diffusion of the interstitial B along the coincidence interface of Al3Sc(111) with Ti-terminated TiN(111), 1:4 surface unit cells, twist angle 0°, in-plane strain in TiN of -3.4% and -3.4%
functional: DFT-PBEsol
remark: the same calculation in r2SCAN missed its lab check; an idealized interface
E_segr vs the same defect in bulk Al3Sc (<0 = bound): -0.50 eV